Computed values

formula, method, specific interfacial energy [J/m2]
MoSi2 on Si(110), r²SCAN, 1.75
MgIr₂/AlN(0001), r²SCAN, 1.71